{"formula": "hydroxylated α-Al₂O₃ (0001) with a bridging OH density of 15.3 nm⁻²", "case": "reaction O-H* + Al(acac)3 → O-Al(acac)2* + Hacac (first ligand exchange), computational cell spanning 1.37 nm^2", "xc": "HSE06-D3(BJ)//r²SCAN+rVV10", "remark": "not checked against measurements", "overall reaction energy at the most favourable site found (isolated reactants → isolated products) [eV]": -0.48}
{"formula": "decomposition of surface-bound CCHCHCHO to surface-bound CCHCHCO and hydrogen adatom on Pt(111)", "xc": "RPBE//rev-vdW-DF2", "remark": "not checked against measurements", "reaction energy with each species adsorbed separately [eV]": -0.77}
{"formula": "the reaction SiH3N(CH3)2* → SiH2N(CH3)2* + H* on Sc/Si-terminated ScSi(010) (axes c < a < b)", "xc": "optB88-vdW//rev-vdW-DF2", "remark": "not checked against measurements", "reaction energy with each species adsorbed separately [eV]": -0.26}
{"formula": "*CHCHCHCHCCH → *CHCCHCHCHC + *H on the N/Ti-terminated TiN(100) facet", "xc": "r²SCAN+rVV10//rev-vdW-DF2", "remark": "not checked against measurements", "reaction energy with each species adsorbed separately [eV]": 0.84}
{"formula": "mixed-dimer GaP(001)-(2×4) surface, otherwise clean", "case": "reaction Cl* + H* → HCl(g) (recombinative desorption) at the two atoms of one dimer (Ga-Cl and P-H), computational cell spanning 2.36 nm^2", "xc": "rev-vdW-DF2//r²SCAN+rVV10", "remark": "not checked against measurements", "ΔE_rxn (to separated products) [eV]": 1.52}
{"formula": "reaction Co(tmeda)Cl2* + Si(CH3)3* → Co(tmeda)Cl* + SiCl(CH3)3* on Co(0001)", "case": "tmeda: tetramethylethylenediamine", "xc": "optB88-vdW//rev-vdW-DF2", "remark": "this method puts whole depositions too far uphill; a bond is so stretched that an adsorbate may be little more than its pieces; a pose with a barely broken bond is lower", "reaction energy with each species adsorbed separately [eV]": 0.64}
{"formula": "a-SiO₂ with F at an areal density of 4.1 × 10¹⁴ cm⁻²", "case": "etch step (*O)SiF3 + HF(g) + NH3(g) → *OH + NH3(g) + SiF4(g) (HF breaking the last Si-O back bond, with NH3 as the proton's relay; once the site has reacted with 2 HF), Si site, reactant r(Si-F) = 1.56, 1.57, 1.57 Å and r(Si-O) = 1.60 Å, rupture of the 1.60 Å bond, A_cell = 1.45 nm²", "xc": "RPBE//r²SCAN+rVV10", "remark": "not checked against measurements; one patch of a glass that a learned potential made; one site of one small amorphous model; the surface is metastable, as it has a lower form", "ΔE (separated reactants → separated products) [eV]": -0.66, "energy of the adsorbed products relative to the separated reactants [eV]": -0.01, "E_des (both gaseous products together) [eV]": -0.65}
{"formula": "amorphous Hf₂Si₂O₅N₂ network", "case": "reaction Hf-O + HBr → Hf-Br + H-O of one molecule with one Hf-O bond, lowest value found among bonds of this type", "xc": "r²SCAN+rVV10", "remark": "this method missed its lab check on reaction energies; a learned potential made the glass; the search is unsure in glasses with a metal; the attacked bond doesn't fully break", "E(product) − E(empty glass) − E(free molecule) [eV]": -1.28}
{"formula": "diamond(111), with one H on each top C atom", "case": "etch step (*C)3CH + H2O(g) + H2O(g) → (*C)3C(OH) + H2(g) + H2O(g) (H2O replacing H, with a second H2O as the proton's relay), 0.88 nm² cell", "xc": "RPBE//r²SCAN+rVV10", "remark": "not checked against measurements", "ΔE (separated reactants → separated products) [eV]": 1.17}
{"formula": "reaction O2* → 2 O* on Al/Cu-terminated η2-CuAl(001) (axes b < c < a)", "xc": "optB88-vdW//rev-vdW-DF2", "remark": "not checked against measurements", "reaction energy with each species adsorbed separately [eV]": -4.13}
{"formula": "BPSG oxide with atomic ratios B/Si = 3/14 and P/Si = 2/14 (simulation cell Si₂₈B₆P₄O₇₅)", "case": "reaction P=O + HCl → P(Cl)-OH of one molecule with one P=O bond, for one 1.45 Å P=O bond giving a low transition state and a low product, where the attacked P has 4 O nearest neighbours and the double-bonded O has 1 P", "xc": "rev-vdW-DF2 on r²SCAN+rVV10 geometries", "remark": "the same calculation in r2SCAN+rVV10 missed its lab check on reaction energies; the glass is a bond-switching model", "E(product) − E(empty glass) − E(free molecule) [eV]": 0.26}
{"formula": "(110) surface of tantalum carrying 0.8 Cl per nm² on the terrace", "case": "etch step *TaCl + *Cl → TaCl2(g) (the Ta is an adatom, and takes Cl from the terrace), in-plane supercell area: 1.23 nm2", "xc": "r²SCAN+rVV10", "remark": "not checked against measurements; the product is barely a minimum", "reaction energy to the adsorbed products, before desorption [eV]": 0.30}
{"formula": "reaction cyclo[C(CH₃)CH₂CH₂CH₂CH₂]* → cyclo[C(CH₃)CH₂CH₂CH₂CH]* + H* on Al-terminated D023-ZrAl₃(110)", "xc": "RPBE//rev-vdW-DF2", "remark": "not checked against measurements", "reaction energy with each species adsorbed separately [eV]": 0.17}
{"formula": "direct dissociation of CF* to adsorbed C and adsorbed F over Ir(100)", "xc": "optB88-vdW//rev-vdW-DF2", "remark": "not checked against measurements", "reaction energy with each species adsorbed separately [eV]": -0.03}
{"formula": "elementary step Rh(CH₂CHCH₂)(CH₂CHCH)* + * → Rh(CH₂CHCH₂)* + CH₂CHCH* on Rh(100)", "xc": "RPBE//rev-vdW-DF2", "remark": "this method puts whole depositions too far uphill", "reaction energy with each species adsorbed separately [eV]": -0.03}
{"formula": "*CO₂ → *CO + *O on the Al/Ru-terminated RuAl(110) facet", "xc": "rev-vdW-DF2", "remark": "not checked against measurements", "reaction energy with each species adsorbed separately [eV]": -1.62}